Compound & Symmetry & Case & Method & Remark & Result \\
\hline
Cu3Au-type VIr3 & - & Pd on the Ir site, sublattice concentration 1/24 & DFT-HSE06 & - & density of states within about 0.4 eV of the Fermi energy 0.369 states/eV per atom \\
HfTiNbN3 & P3m1, trigonal & - & DFT-PBEsol & - & bulk elastic modulus 297 GPa \\
scheelite LuPO4(001) slab & - & d_slab = 5.5 Å & r2SCAN+rVV10 & - & E_surf 1.09 J m⁻² \\
scheelite-type BaMoO4 & - & Sr on the Ba site, dopant: Sr, 12.5% & DFT-HSE06 & - & unit cell dimension a 5.599 Å; cell length c 12.71 Å; average distance from the impurity site to the 8 nearest atoms 2.692 Å; relative variation of the volume per atom -1.525 % \\
tetragonal WO3 & P4/ncc & Zn substituting for W, 1 in 8 & r2SCAN+rVV10 & - & total spin magnetic moment of the cell 3.961 μ_B; maximum spin magnetic moment on a single atom 1.104 μ_B \\
ZrSnS2Se2 & P-3m1, trigonal & Al on the Sn site, sublattice concentration 1/4 & HSE06+D3(BJ) & doubtful: it includes the strain energy of another functional's geometry & substitution energy E_sub -0.54 eV \\
RuPt & R-3m, rhombohedral & neutral Ru vacancy defect, 32-atom cell, Pt-rich growth conditions & PET-OMat-S (machine-learned potential) & - & E_f 1.52 eV \\
Zr5CoPb3 & P63/mcm & Au substituting for Co, 1 in 4 & DFT-PBEsol & - & substitution energy E_sub -0.32 eV \\
MnCo2Ge & Fm-3m & Mg substituting for Mn, 1 in 8 & PBEsol+DMFT & - & largest persistent d-electron local moment in the paramagnet 3.452 μ_B; largest instantaneous d-shell magnetic moment 3.625 μ_B \\
Li2CuAsS4 & I-42m, tetragonal & Zn on the Li site, sublattice concentration 1/8 & DFT-PBEsol & - & substitution energy E_sub 1.13 eV \\
Hf4ZnGa & P4/mcc, tetragonal & - & DFT-PBEsol & without LO-TO splitting & top zone-centre optical mode 274 cm⁻¹ \\
Fe3Ni4Ga(100) slab & I4/mmm, tetragonal & d_slab = 7.1 Å & DFT-r2SCAN & - & total magnetic moment per atom 1.40 Bohr magnetons per atom \\
NiAlS2 & I-42d, tetragonal & - & DFT-PBEsol & - & unit cell dimension a 5.163 Å; cell length c 10.39 Å; volumetric mass density 3.593 g/cm^3; nearest-neighbor distance averaged over all atoms 2.225 Å; shortest interatomic distance d_min 2.210 Å \\
Ba2GeO2Te2 & P21/m & (110) surface, 9.3 Å film & DFT-HSE06 & doubtful: it includes the strain energy of another functional's geometry & E_surf 0.41 J m⁻² \\
NbP2 & C2/m & (010) surface, 8.1 Å film & DFT-r2SCAN & doubtful & workfunction 4.53 eV \\
MgRuAs & P4/nmm, tetragonal & Co on the Ru site, sublattice concentration 1/8 & DFT-PBEsol & - & substitution energy E_sub 0.19 eV \\
K3Ta2NbO9 & Cmmm, orthorhombic & neutral O vacancy defect (site 2 of 4), periodic cell with 30 atoms & DFT-r2SCAN & doubtful: the moment doesn't fit the electron count, so bands are partly filled on this k-mesh & calculated width of the largest electronic gap close to E_F 1.738 eV; calculated energy of the lowest unoccupied state relative to the highest occupied state 0.000 eV \\
Ta4Ga2C & Pbam, orthorhombic & - & DFT-PBEsol & - & bulk elastic modulus 201 GPa \\
Sc2O2ClBr & - & Se on the Br site in a sheet, sublattice concentration 1/4 & r2SCAN+D3(BJ) & - & total spin magnetic moment of the cell 1 μ_B; maximum spin magnetic moment on a single atom 0.655 μ_B \\
SnPb2Cd2S5 & Cm, monoclinic & - & DFT-r2SCAN & - & average volume per atom 24.0 Å^3/atom \\
RhAl6Ge2 & P-62m & (10-10) surface, 5.8 Å film & DFT-PBEsol & - & density of states within about 0.2 eV of the Fermi energy 0.420 states/eV per atom \\
NiTa2S6 & - & neutral S vacancy defect (next to 1 Ni) in a sheet, periodic cell with 27 atoms & DFT-HSE06 & doubtful & total spin magnetic moment of the cell 2 μ_B \\
L12 TiAl3 & Pm-3m, cubic & Cd on the Ti site, dopant: Cd, 11.1% & DFT (LDA) & - & density of states within about 0.4 eV of the Fermi energy 0.479 states/eV per atom \\
Hf2AsP & R-3m & (10-10) surface, 5.3 Å film & DFT-r2SCAN & doubtful: it includes the strain energy of another functional's geometry & E_surf 1.93 J m⁻² \\
CdZnIn4O8 & R3m, rhombohedral & neutral antisite Cd on the Zn sublattice, relative to the pure elements, supercell of 56 atoms & DFT-HSE06 & doubtful: it includes the strain energy of another functional's geometry & E_f 0.89 eV \\
AsOF & P21 & neutral H interstitial, 36-atom cell, from the pure elements & MS-PBEl & doubtful: it includes the strain energy of another functional's geometry & E_f 1.29 eV \\
RuB(10-10) slab & P63/mmc, hexagonal & d_slab = 4.9 Å & SG4 & - & density of states within about 0.2 eV of the Fermi energy 0.628 states/eV per atom \\
MgCuIn4 & I4/mcm, tetragonal & - & r2SCAN+SOC & - & density of states within about 0.4 eV of the Fermi energy 0.278 states/eV per atom \\
LaAuSi & P63/mmc, hexagonal & - & DFT-PBEsol & - & bulk elastic modulus 97 GPa \\
Sc3Cu2Al(101) slab & P4/mmm, tetragonal & d_slab = 12.3 Å & DFT-HSE06 & - & calculated VBM–CBM gap 0.00 eV \\
Hf6GaP2(10-10) slab & P-62m, hexagonal & d_slab = 12.3 Å & optB88-vdW & - & workfunction 3.90 eV \\
Ag2AlBO4(100) slab & I-4, tetragonal & d_slab = 12.0 Å & optPBE-vdW & - & E_vac − E_CBM 4.73 eV \\